Simulation summary

r2SCAN+rVV10 gives Cr adatom on freestanding perfect graphene, biaxially stretched by 4% (where it lands) (remark: the spin state depends on the k-mesh) a Cr magnetic moment (Hirshfeld) of 5.25 Bohr magnetons and a N↑ − N↓ of 5.93 Bohr magnetons.